Calculated properties

crystal & case & method & remark & strongest-binding-site segregation energy, relative to the most stable site in bulk Mo (negative if bound) [eV] \\
\hline
Si solute at the Σ5(001) twist GB in bcc Mo & 1.01 solute atoms per nm² & DFT (PBEsol) & the same calculation in r2SCAN missed its lab check & -0.80 \\